{"formula": "rhombohedral potassium germanium chloride", "sg": "R3c, rhombohedral", "xc": "r2SCAN", "ρ [g/cc]": 2.28, "crystal binding energy relative to isolated atoms [eV atom⁻¹]": 3.18}
{"formula": "tetragonal KLiN2O6", "sg": "P-4, tetragonal", "xc": "HSE06", "calculated min. direct gap [eV]": 5.52}
{"formula": "monoclinic KF2", "sg": "C2/m, monoclinic", "xc": "r2SCAN+rVV10", "min. optical phonon freq. [1/cm]": 105, "highest zone-centre vibrational frequency including the LO shift [1/cm]": 598, "total hyperbolic bandwidth [1/cm]": 312}
{"formula": "tetragonal mercury(II) molybdate", "sg": "I41/a, tetragonal", "xc": "r2SCAN, averaged at 300 K", "direction-averaged hole mass [m₀]": 3.47}
{"formula": "monoclinic W2O3Br4", "sg": "C2/m, monoclinic", "xc": "r2SCAN+rVV10", "E_form [eV atom⁻¹]": -1.36}
{"formula": "Li2ZrTeO6", "sg": "R3", "xc": "HSE06", "low-frequency dielectric constant": 20.4}
{"formula": "trigonal In6Te5Se4", "sg": "P31m, trigonal", "xc": "PBE", "minimum directional electron effective mass [m₀]": 0.11, "largest principal value of the conduction-band effective mass tensor [m₀]": 0.16, "electron density-of-states effective mass [m₀]": 0.12, "interband spacing to the next-higher band at the electron band edge [eV]": 1.20, "smallest splitting between the lowest and next conduction bands near the conduction band minimum [eV]": 1.07, "hole effective mass in the lightest direction [m₀]": 1.00}
{"formula": "tetragonal CuMgGe", "sg": "P4/nmm, tetragonal", "xc": "r2SCAN", "ρ_ph(300 K) along the most conductive axis [uOhm cm]": 7.67, "resistivity anisotropy ρ_max/ρ_min": 1.77, "phonon-limited resistivity at 77 K from the Ziman formula (r2SCAN) [uOhm cm]": 1.36, "r2SCAN relative temperature coefficient of the electron-phonon resistivity, d(ln ρ)/dT, at 300 K [% per K]": 0.36, "Drude relaxation time at 300 K (r2SCAN) [fs]": 15.2, "plasma energy ħω_p (r2SCAN) [eV]": 6.00}
{"formula": "Zn6SnO8", "sg": "Fm-3m", "xc": "HSE06", "electron Fermi-surface complexity factor calculated with the HSE06 hybrid functional": 1.0, "m*_DOS,e (HSE06) [m₀]": 0.25, "minimum eigenvalue of the electron effective mass tensor at the HSE06 level [m₀]": 0.25, "HSE06 conduction-band effective mass in the heavy-mass direction [m₀]": 0.25, "assured Fermi surface complexity factor for electrons from HSE06": 1.0, "assured HSE06 electron DOS effective mass [m₀]": 0.25}
{"formula": "TeO2", "sg": "Fdd2", "experiment": "TeO2 (P41212): cohesive energy = 3.57 eV per atom (heats of formation); TeO2 (tetragonal, P41212): density = 6.018 g/cm³ (298 K, X-ray density)", "xc": "r2SCAN+rVV10", "ρ [g/cc]": 5.74, "crystal binding energy relative to isolated atoms [eV atom⁻¹]": 3.83}
{"formula": "rhombohedral GaH6P3O6", "sg": "R-3, rhombohedral", "xc": "HSE06", "calculated min. direct gap [eV]": 7.25}
{"formula": "MgPdAl", "sg": "Pnma", "xc": "r2SCAN", "V/N [Å³/atom]": 16.7}